When the (100) face of GaSbSn3 [C2/m] is calculated with r2SCAN+rVV10, the surface energy is 0.73 J/m². When the (20-21) surface of YMgCu4 [P63mc] is calculated with r²SCAN, the surface energy is 1.45 J/m². When the (113) face of Ga2KSbSe2 [P-4m2] is calculated with r2SCAN+rVV10, the surface energy is 0.43 J/m². We ran r²SCAN on the (210) surface of NiS [Fm-3m] and found that its surface energy is 0.97 J/m². We ran r²SCAN on the (100) face of AgF4Li [Pbcm] and found that its surface energy is 0.15 J/m².